Simulation summary

- c-boron nitride, substitutional vanadium impurity at the boron site, charge +2, atom: B with 4 N at 1.53 to 1.59 Å, 2.6 Å from the defect: HSE06 ΔSCF on r²SCAN geometries (remark: such values missed their lab check, which had only other elements) B 1s core-electron binding energy shift (ΔCEBE) relative to the pristine lattice 1.58 eV